Compound	Symmetry	Functional	Remark	Energy of mixing from TaNbW2O8 and TaNbW2S8 in the Cmm2 structure [meV/atom]
TaNbW2S2O6	Cm	DFT (PBEsol)	doubtful: the cell and its end members may not have kept one structure	142.9